DFT results

r2SCAN+SOC run on Hf3ZrC4 (I4/mmm, No. 139) finished: energy of formation = -1.12 eV/atom
MACE-MPA-0+D3(BJ) (machine-learned potential) run on Hf3S4Se2 (P31m, No. 157) finished: energy of formation = -1.60 eV/atom
r2SCAN meta-GGA run on GdCoSi (P4/nmm, No. 129) finished: energy of formation = -0.68 eV/atom
vdW-DF3-opt1 run on HfAu (Pmma) (remark: doubtful: it includes the strain energy of another functional's geometry) finished: energy of formation = -0.47 eV/atom
r2SCAN meta-GGA run on InHf2Ti (P4/mmm, No. 123) finished: energy of formation = -0.14 eV/atom
DFT (PBEsol) run on HfZrZn2 (Fm-3m, No. 225) finished: energy of formation = -0.26 eV/atom
PET-OMAD-S (machine-learned potential) run on NbTiMo4 (Cmm2, No. 35) finished: energy of formation = -0.06 eV/atom
DFT (PBEsol) run on Ba4PI4Br (C2/m, No. 12) finished: energy of formation = -1.84 eV/atom
BEEF-vdW run on WNi2 (P6/mmm, No. 191) finished: energy of formation = -0.01 eV/atom
r2SCAN meta-GGA run on Ta5WLi4 (Cmmm, No. 65) finished: energy of formation = 0.37 eV/atom
BLYP run on NbNiCu2 (Pmmn, No. 59) (remark: doubtful: it includes the strain energy of another functional's geometry) finished: energy of formation = -0.01 eV/atom
MS2 run on NaInS2 (R3m, No. 160) (remark: doubtful: it includes the strain energy of another functional's geometry) finished: energy of formation = -0.95 eV/atom
DFT (PBEsol) run on Cr2Sn (I4/mmm, No. 139) finished: energy of formation = 0.26 eV/atom
r2SCAN meta-GGA run on SrLaAg2P2 (P-3m1, No. 164) finished: energy of formation = -0.91 eV/atom
DFT (PBEsol) run on Ga5PAs3Sb (R3m, No. 160) finished: energy of formation = -0.26 eV/atom
optB88-vdW run on Tl4GeSb2Te (I-42m, No. 121) finished: energy of formation = 0.12 eV/atom